## tetragonal CsCeO2 [P4/mmm]
r²SCAN results
remark: doubtful: the run may have ended in a false, metastable or unconverged electronic or spin state
net spin moment: 0.07 μB/atom

## HfNiAl2 [I4/mmm], at 4.5 GPa
GGA-PBEsol results
mass per unit volume: 8.229 g cm⁻³
average nearest-neighbor distance: 2.672 Å
average nearest-neighbor distance at the 12-coordinate Hf site: 2.809 Å

## grattarolaite (Fe3PO7), +1.2% biaxial strain parallel to (0001)
LDA+U results
remark: not the ground state; doubtful
average electron effective mass: 2.62 m_e

## zinc-blende CdSe [F-43m]
HSE06@PBE results
calculated bandgap: 1.38 eV
lab value: band gap = 1.7 eV (zincblende, 300 K)